{"compound": "AuPt", "space_group": "No. 59", "method": "optB88-vdW", "cell volume per atom [Å^3/atom]": 16.9}
{"compound": "Cu2AgVTe4", "space_group": "No. 111", "method": "TM", "cell volume per atom [Å^3/atom]": 26.1}
{"compound": "MgY2Ag", "space_group": "No. 123", "method": "MACE-MPA-0 (machine-learned potential)", "lowest zone-center optical phonon frequency (negative if imaginary) [cm^-1]": 85.62}
{"compound": "SrGeTe2", "space_group": "R-3m", "method": "TASK", "hole effective mass (harmonic mean over directions) [m_0]": 0.681}
{"compound": "Cu3Ti-type Cu3Sn", "system": "-3.6% biaxial strain in the (010) plane", "method": "MACE-MPA-0 (machine-learned potential)", "lowest zone-center optical phonon frequency (negative if imaginary) [cm^-1]": 94.32}
{"compound": "BaSrAu2", "space_group": "No. 123", "method": "LAK", "remark": "doubtful", "Fermi-surface average of vF [10⁵ m/s]": 4.472}
{"compound": "Zr2VFe3", "space_group": "R-3m", "method": "PBEsol", "bulk modulus [GPa]": 178}
{"compound": "SnGeSiN4", "space_group": "No. 74", "method": "PET-OMat-S (machine-learned potential)", "cell volume per atom [Å^3/atom]": 10.7}
{"compound": "Ca2La2Rh", "space_group": "No. 123", "method": "optB88-vdW", "enthalpy of formation [eV atom⁻¹]": -0.30}
{"compound": "KTaF6 (potassium hexafluorotantalate)", "space_group": "No. 225", "method": "PBEsol", "G_VRH [GPa]": 5.88, "modulus of elasticity (Hill average) [GPa]": 15.79, "elastic stiffness c11 [GPa]": 43.76, "elastic stiffness c12 [GPa]": 3.23, "elastic stiffness c44 [GPa]": 1.67}
{"compound": "Zn4S2SeTe", "space_group": "No. 121", "method": "PBEsol", "remark": "doubtful", "static dielectric constant": 10.3}
{"compound": "Ta2Al3", "space_group": "Fdd2", "method": "r²SCAN", "cell volume per atom [Å^3/atom]": 16.0}
{"compound": "LaTi2Ga2", "space_group": "No. 139", "system": "on the lattice of LaSc2Ga2", "method": "LDA", "DOS near EF (about ±0.2 eV) [states/eV per atom]": 1.540, "spin polarization near EF [%]": 3.71, "largest single-site spin moment (m_max) [Bohr magnetons]": 0.202}
{"compound": "InAl3P4", "space_group": "Amm2", "method": "PBEsol", "calculated smallest valence-to-conduction band gap at the same k-point [eV]": 1.378}
{"compound": "Zn2GeSiN4", "space_group": "No. 121", "system": "-3% uniaxial strain along [001]", "method": "PBEsol", "remark": "without LO-TO splitting", "highest optical phonon frequency at Γ [cm^-1]": 779}
{"compound": "Hf2AlSi2", "space_group": "Immm", "method": "MS-PBEl", "cell volume per atom [Å^3/atom]": 16.6}